Simulation summary

* paraelectric LiNbO3 [R-3c], +1.5% biaxial strain in the (0001) plane: HSE06@PBE calculated bandgap 4.39 eV; vs measured: unstrained LiNbO3 (trigonal, R3c): band gap 4.0 eV
* Ti4C3N [Pm-3m], -1.5% uniaxial strain along [001]: DFT-LDA calculated bandgap 0.00 eV